DFT results

Ag2Al (Cmcm, no. 63); r²SCAN; density ρ: 8.18 g/cc; energy above the convex hull of competing phases: 8 meV/atom; energy of cohesion: 3.16 eV per atom; DOS(EF): 0.26 per eV per atom; vs experiment: Ag2Al (Mg type (hP2), P63/mmc): density = 8.12 g/cm³
RaCdSiTe4 (Ama2), Ta on Si's site; the study of a defect in HSE06 (with r²SCAN+rVV10's lattice and size correction); ionisation energy of the Ta donor (E_CBM − ED) from HSE06: 0.21 eV; HSE06 depth of the defect's deepest level from the nearer band edge: 0.21 eV
Ir3O7 (P2_1/c, no. 14); r²SCAN; bulk modulus B: 209 GPa
AlO4Pd (Cmmm, no. 65); r²SCAN; magnetic moment: 0.15 μB/atom
F6SnSr (R-3, no. 148); r²SCAN; E_f: -3.32 eV per atom
BaInLaO6Ti (R3, no. 146); HSE06; calculated direct band gap: 5.06 eV
PtSiS (Pca21); the study of doping limits (r²SCAN+rVV10, against HSE06's band edges); p-type Fermi level limit above Ev: -0.36 eV; CBM energy minus n-type Fermi-level pinning energy: -0.73 eV; higher of the two doping limits, each measured into the gap from its band edge: -0.36 eV
Li2InGaTe2Se2 (C2), Sb on Te's site; the study of a defect (r²SCAN+rVV10, along one configuration coordinate); RT width of the acceptor PL band: 0.32 eV; Huang–Rhys parameter S of the defect center: 10.7
MgPt4Sn7 (221) surface (P-43m, no. 215); r²SCAN; surface energy per unit area: 0.77 J m⁻²
O6SU (P-1, no. 2); HSE06; calculated direct band gap: 4.27 eV
C14Sc3V13 (R32, no. 155), point defect H_i; r²SCAN; binding energy of a single interstitial H atom: 1.15 eV; volume change on inserting one H atom: 0.5 Å³; change in total cell magnetisation on addition of one hydrogen atom: 0.00 μB
ScTiRh2SbTe (P-4m2); r²SCAN; magnetic moment: 0.00 μB/atom